First-principles data

| Crystal | Space group | System | Theory | Remark | Result |
|---|---|---|---|---|---|
| face-centered cubic tin(1 1 0) surface | - | 5.1 Å film | BLYP | - | density of states within about 0.2 eV of the Fermi energy 0.695 states/eV per atom |
| 3R-niobium diselenide | - | 2D sheet, 2 layers | LDA | - | density of states within about 0.2 eV of the Fermi energy 0.893 states/eV per atom |
| Ni$_3$In$_2$Sb$_2$ | C2/m, #12 | - | PBE | - | density of states within about 0.2 eV of the Fermi energy 0.492 states/eV per atom |
| ZrWC2 | P-6m2 | (11-20) surface, 9.1 Å film | WC | - | density of states within about 0.2 eV of the Fermi energy 0.602 states/eV per atom |
| Mo (molybdenum) | - | (110) slab, about 9 Å thick, with W for the outermost Mo | PW91 | - | density of states within about 0.2 eV of the Fermi energy 0.769 states/eV per atom |
| Ti (titanium) | Fm$\bar{3}$m, #225 | (1 1 0) face, 7.2 Å film | PW91 | - | density of states within about 0.2 eV of the Fermi energy 1.627 states/eV per atom |
| CdI2-type ferrous bromide | P$\bar{3}$m1, #164 | 2D sheet, 2 layers | rVV10 | - | density of states within about 0.2 eV of the Fermi energy 0.986 states/eV per atom; DOS spin polarization near E$_F$ -100 %; largest atomic spin magnetic moment 3.468 μ_B |
| W$_3$MoSTe$_7$ | Pm, #6 | 2D sheet, 2 layers | PBE+rVV10L | - | density of states within about 0.2 eV of the Fermi energy 0.277 states/eV per atom |
| CsCuCl$_2$Br(1 0 0) surface | Cmcm, #63 | 7.2 Å film | PBEsol | - | density of states within about 0.2 eV of the Fermi energy 0.576 states/eV per atom; DOS spin polarization near E$_F$ -83.69 %; largest atomic spin magnetic moment 0.507 μ_B |
| CoNiGeSi | Pmc2$_1$, #26 | - | revPBE | - | density of states within about 0.2 eV of the Fermi energy 0.345 states/eV per atom |
| Hf$_5$TiC$_6$(1 0 0) surface | C2/m, #12 | 9.7 Å film | PBE | - | density of states within about 0.2 eV of the Fermi energy 0.295 states/eV per atom |
| ZrTiSi$_2$ | Pmc2$_1$, #26 | - | PBEsol | - | density of states within about 0.2 eV of the Fermi energy 0.292 states/eV per atom |
| AgAl5 | C2/m | - | PBE | - | density of states within about 0.2 eV of the Fermi energy 0.348 states/eV per atom |
| HfTi2N3 | Immm | (001) surface, 13.7 Å film | PBE | - | density of states within about 0.2 eV of the Fermi energy 0.371 states/eV per atom |
| Li$_3$In(1 1 0) surface | Fm$\bar{3}$m, #225 | 9.4 Å film | PBE | doubtful | density of states within about 0.2 eV of the Fermi energy 0.446 states/eV per atom |
| ZrTi$_2$SnTe$_8$ | P2/m, #10 | 2D sheet, 1 layer | LDA | - | density of states within about 0.2 eV of the Fermi energy 0.455 states/eV per atom |
| AuAg | P$\bar{6}$m2, #187 | - | PBEsol+D3(BJ) | - | density of states within about 0.2 eV of the Fermi energy 0.296 states/eV per atom; Fermi velocity averaged over the Fermi surface 12.66 10⁵ m/s |
| B2 CoFe(1 1 0) surface | - | 12.1 Å film | PBE | - | density of states within about 0.2 eV of the Fermi energy 0.649 states/eV per atom; DOS spin polarization near E$_F$ -48.84 %; largest atomic spin magnetic moment 2.899 μ_B |
| Pd$_4$S (tetrapalladium sulfide) | P$\bar{4}$2$_1$c, #114 | - | r2SCAN | - | density of states within about 0.2 eV of the Fermi energy 0.507 states/eV per atom |
| alpha-hafnium(0001) surface | - | 7.6 Å film | PBE | - | density of states within about 0.2 eV of the Fermi energy 1.801 states/eV per atom |
| Au$_5$Ag | - | (100) slab, about 14 Å thick ({111} on the underlying cubic axes), with Pd for the outermost Au | PBE | doubtful | density of states within about 0.2 eV of the Fermi energy 0.555 states/eV per atom |
| CoWP(0 1 0) surface | Pnma, #62 | 7.5 Å film | PBE | - | density of states within about 0.2 eV of the Fermi energy 0.971 states/eV per atom |
| Nb2CP | P63/mmc | (11-20) surface, 8.2 Å film | LDA | - | density of states within about 0.2 eV of the Fermi energy 0.648 states/eV per atom |
| TiGe$_2$ (titanium digermanide) | Immm, #71 | (0 1 0) face, 8.8 Å film | optB86b-vdW | doubtful | density of states within about 0.2 eV of the Fermi energy 0.475 states/eV per atom |